Calculated properties

r2SCAN gives Cu2Pd2In3Sn (space group Pmm2) (remark: doubtful: the result may have an error that comes from the set-up or the analysis) a mean distance between the Pd site and its first-shell neighbors of 2.865 Å.